Calculations on a sheet of PbO with HSE06 yield an electron affinity of 1.71 eV.
Calculations on a sheet of InGaO2 [No. 160] (4-layer-thick film) with LDA (remark: doubtful) yield an electron affinity of 5.73 eV.